| Formula | Symmetry | Functional | Remark | net magnetic moment μ [μ_B/atom] |
|---|---|---|---|---|
| Ag₃ReO₆ | R-3 | DFT (r2SCAN) | - | 0.20 |
| GaCrO₃ | C2/c | r2SCAN+U | - | 0.00 |
| Ta₂ReC₂ | I4/mmm | DFT (PBEsol) | - | 0.00 |
| Be2Ga2Al4O11 | C2/c | DFT (PBEsol) | - | 0.00 |
| Zn3BeSe4 | I-42m | r2SCAN+rVV10 | - | 0.00 |
| CaAl₂As₂ | R-3m | r2SCAN+rVV10 | - | 0.00 |
| Tl2Ba3O6 | I4/mmm | DFT (r2SCAN) | - | 0.00 |
| VP₂O₇ | P2₁/c | r2SCAN+U | the magnetic order is undecided | 0.10 |
| Mg₃HgSe₄ | I-42m | r2SCAN+rVV10 | - | 0.00 |
| CuCdZnTe₃ | P-3m1 | DFT (PBEsol) | - | 0.00 |
| NbNi₃ | P2₁/m | DFT (r2SCAN) | - | 0.00 |
| ZrTa11Ge24 | C222 | DFT (r2SCAN) | - | 0.00 |
| Ca2MgTe3 | C2/m | r2SCAN+rVV10 | - | 0.00 |
| Ta2Au2N | P-3m1 | DFT (r2SCAN) | - | 0.00 |
| GeSi₂N₄ | Fd-3m | DFT (r2SCAN) | - | 0.00 |
| Fe₇Co₈Te₂ | P4mm | DFT (r2SCAN) | the magnetic order is undecided | 0.00 |